Simulation summary

Formula & Case & Method & Remark & Result \\
\hline
gas-phase negative ion formation via e⁻ + AlH$_2$(SiH$_3$) → AlH(SiH$_3$) + H⁻ & - & PBE0-D3(BJ)//ωB97X-D3(BJ) & not checked against measurements & thermochemical reaction threshold ΔE(0 K) 2.70 eV \\
an extra Ge atom in amorphous Al2O3 & charge +2, Fermi level at mid-gap, mean over cells' lowest sites & DD-PBE0 on r2SCAN geometries & not checked against measurements; a learned potential made the glass & incorporation energy relative to an isolated Ge atom -3.09 eV \\
O2 adsorbed on diamond(100)-(2×1), with one H on each dimer atom & coverage 0.99 per nm², intact & rev-vdW-DF2//r2SCAN+rVV10 & not checked against measurements & adsorption energy E$_{ads}$ (negative = exothermic) -0.09 eV \\
the reaction CH2CH* + O* → CH2C* + OH* on Co(0001) & - & RPBE//rev-vdW-DF2 & - & activation energy relative to the separately adsorbed reactants 1.02 eV \\
loss of hydrogen to the surface, cyclo[C(CHCH$_2$)CHCHCHCH]* → cyclo[C(CCH$_2$)CHCHCHCH]* + H*, on Ru/Si-terminated CsCl-type RuSi(110) & - & RPBE//rev-vdW-DF2 & the barrier may be too low, as DFT didn't follow the whole path & barrier height from the adsorbed reactant to the transition state 1.46 eV \\
Si–Ge bond cleavage in Si(GeH$_3$)$_3$-GeH$_3$ (a cluster model of SiGe) by OH⁻ in aqueous solution & 3 additional explicit waters, etchant concentration 1 mol/L, direct mechanism with no adduct formation, alternative to the lowest-energy path located & ωB97M-V/SMD//B3LYP-D4 & this method missed its lab check; ωB97M-V's barriers for Ge and SiGe are far above those from measured etch rates & activation free energy at 25 °C (largest rise from the reactants or any earlier minimum) 65.9 kJ mol⁻¹ \\
single Pd atom on suspended 1H-MoS$_2$ monolayer with a nearest opposite-face pair of S vacancies at 6% biaxial tension & - & r2SCAN+rVV10 & not checked against measurements; leaving the opening costs more & through-sheet diffusion barrier from where the atom lands 0.12 eV \\
vitreous Si$_2$N$_2$O & reaction Si-N + NH3 → Si-NH2 + H-N of one molecule with one Si-N bond, one representative bond, length 1.69 Å, reacting Si center with 1 O and 3 N neighbors, departing N with 3 Si at 90° and 156° relative to the bond & PBE0-D3(BJ) on r2SCAN+rVV10 geometries & barely checked against measurements; a learned potential made the glass; probably about 0.2 eV too low, to judge by coupled cluster on molecules; the attacked bond doesn't fully break; a higher saddle may lie on the way & energy of the activated complex relative to the free gas and the bare glass 2.36 eV; E$_{TS}$ − E(lowest state of the molecule beside the bond) 1.54 eV \\